MgCdZn3Se5 (R3m) / PET-OMat-S (machine-learned potential) / bulk modulus B: 50 GPa
Ni$_{3}$In$_{2}$PBr (R3m), biaxial ε$_{∥}$ = +2%, (0001) plane / DFT-PBEsol / volume: 16.8 A^3/atom
LiAl (Fd$\bar{3}$m), using the LiIn cell parameters / DFT-PBEsol (remark: without LO-TO splitting) / highest Γ-point phonon frequency: 280 cm-1
MgGeN$_{2}$ (P2$_{1}$/c), +2% (010) biaxial strain, out-of-plane dimension fixed / revTPSS / m$_{e}$*: 0.23 m0